compound	system	method	remark	result
subsurface hydrogen occupying an interstitial position in Rh(111)	1.8 × 10¹⁴ H atoms/cm², most stable position in the 2.15–4.3 Å depth range	RPBE on rescaled rev-vdW-DF2 geometries	-	hydrogen absorption energy E_abs referenced to gas-phase 1/2 H2 (negative values are exothermic) 0.42 eV
subsurface interstitial F under the Mo/Si-terminated tetragonal MoSi2(110) surface	1.9 F atoms/nm², most stable site 2.15 to 4.3 Å deep	rev-vdW-DF2	this method missed its lab check on pure metals; metastable, as a structure with a displaced host atom lies over 1 eV lower	reaction energy for HF(g) → F(absorbed) + ½ H2(g) (negative if exothermic) 4.34 eV; ΔE relative to on-surface F 5.41 eV
O incorporated interstitially just under the mixed Al–Ru termination of RuAl(110)	1.3 × 10¹⁴ O atoms/cm², most stable position in the 2.15–4.3 Å depth range	RPBE on rescaled rev-vdW-DF2 geometries	the same calculation in rev-vdW-DF2 missed its lab check on pure metals	reaction energy for H2O(g) → O(absorbed) + H2(g) (negative if exothermic) 1.97 eV; ΔE relative to on-surface O 2.37 eV
subsurface interstitial N under the Si-terminated C49-TiSi2(021) surface	axes a < c < b, 1.2 N atoms/nm², most stable site 2.37 to 4.73 Å deep	r²SCAN+rVV10 on rescaled rev-vdW-DF2 geometries	the same calculation in rev-vdW-DF2 missed its lab check on pure metals; the real surface would probably be partly covered by its own adatoms	energy change on absorbing one nitrogen atom from NH3 gas, leaving 3/2 H2 in the gas phase (negative if energy is released) 1.83 eV; ΔE relative to on-surface N 2.21 eV